Computed values

| Formula | Space group | Case | Functional | Remark | Result | observed |
|---|---|---|---|---|---|---|
| ordered Cd0.5Mg0.5O(10-10) surface | R-3m | film 4.5 angstroms in thickness | DFT (PBE) | - | WF 4.67 eV | - |
| AlGaB4N6 | Pm | neutral B vacancy (site 3 of 4), 24-atom cell, from the pure elements | r2SCAN meta-GGA | - | defect formation enthalpy ΔH_f 7.25 eV | - |
| C15 HfZn2 | - | Au_{Zn}, on 1 of 16 sublattice sites | r2SCAN meta-GGA | - | near-Fermi-level density of states (DOS, window half-width ≈ 0.4 eV) 0.842 states/eV per atom | - |
| α-quartz SiO2(0001) surface | - | film 5.5 angstroms in thickness | HSE06@PBE | - | EA 4.36 eV | SiO2 (phase not stated): electron affinity 0.9 eV |
| Ag4CuAl5 | P-6m2 | Cd_{Ag} (site 1 of 2), x_Cd = 25% | DFT (PBEsol) | - | near-Fermi-level density of states (DOS, window half-width ≈ 0.4 eV) 0.295 states/eV per atom | - |
| Nb2W3 | I4/mmm | V_{W} (q = 0) (next to 8 W), 25 atoms/cell | r2SCAN meta-GGA | - | near-Fermi-level density of states (DOS, window half-width ≈ 0.4 eV) 0.715 states/eV per atom | - |
| BN | P-6m2 | two-dimensional (2D) nanosheet, thickness 1 layer | vdW-DF-cx | - | ionization energy 5.91 eV | - |
| LaCuAl3 | - | (100) film, about 8 Å thick | DFT (PBEsol) | - | WF 3.96 eV | - |
| B2 CoAl | Pm-3m | Ru_{Co}, x_Ru = 25% | DFT (PBE) | doubtful: the average over energy may be far from the value at the Fermi level itself, and can even change the other way | near-Fermi-level density of states (DOS, window half-width ≈ 0.4 eV) 0.369 states/eV per atom | - |
| SiC | P-6m2 | two-dimensional (2D) nanosheet, 3-layer-thick film | DFT-LDA | - | EA 3.77 eV | SiC (4H, P63mc): electron affinity 3.2 eV |
| ordered CdS0.5Se0.5 | P3m1 | - | DFT (PBE) | - | hole eff. mass (directional harmonic avg.) 0.235 m_e | - |
| CaAgAs | P31m | V_{Ca} (q = 0), 27 atoms/cell | r2SCAN meta-GGA | - | average outward displacement of the defect's nearest neighbors -0.040 angstrom; largest displacement magnitude among host-lattice atoms 0.113 angstrom | - |
| SnBiSbTe4 | R3m | two-dimensional (2D) nanosheet, thickness 1 layer | rev-vdW-DF2 | - | ΔH_f -0.16 eV per atom | - |
| HfO2(100) surface | P42/nmc | film 8.9 angstroms in thickness | DFT (PBEsol) | - | ionization energy 5.12 eV | - |
| AgCuIn4(100) surface | I422 | film 10.2 angstroms in thickness | AM05 | doubtful: it includes the strain energy of another functional's geometry | surface energy γ 0.73 J/m^2 | - |
| ordered Ge0.375Si0.625 | Pm | V_{Ge} (q = 0) (site 1 of 3), 32 atoms/cell | PW91 | doubtful | net μ_spin per cell 0.333 μB; largest on-site spin moment 0.108 μB | - |
| ordered Hf0.5Zr0.5O2 | Pc | V_{O} (q = 0) (site 2 of 4), vs. pure elements, 24 atoms/cell | r2SCAN+rVV10 | doubtful: it includes the strain energy of another functional's geometry | defect formation enthalpy ΔH_f 6.82 eV | - |
| HfSiC2 | - | film, in (11-20) orientation,, ~10 Å thick, indexed on the ordered crystal's axes, outermost Hf replaced by Ta | DFT (PBEsol) | - | theoretical band gap 0.00 eV | - |
| LaRu2Si2 | I4/mmm | - | r2SCAN meta-GGA | - | near-Fermi-level density of states (DOS, window half-width ≈ 0.2 eV) 0.408 states/eV per atom | - |
| PtSeTe(11-20) surface | P3m1 | film 9.8 angstroms in thickness | WC | doubtful | near-Fermi-level density of states (DOS, window half-width ≈ 0.2 eV) 0.378 states/eV per atom | - |
| CaMg(11-20) surface | R-3m | film 3.7 angstroms in thickness | DFT (PBE) | - | theoretical band gap 0.00 eV | - |
| ordered Ge1.5Si1.5N4 | P-6 | V_{N} (q = 0) (next to 3 Si), 28 atoms/cell | HSEsol | doubtful | net μ_spin per cell 1 μB | - |
| WMoSeTe3 | C2/m | sheet, 1 layer | HSE06@PBE | - | theoretical lowest direct band-gap energy E_dir 1.747 eV | - |
| rhombohedral Al4C3 | - | V_{C} (q = 0) (6-fold site), 28 atoms/cell | revPBE | doubtful | net μ_spin per cell 0.480 μB; largest on-site spin moment 0.018 μB | - |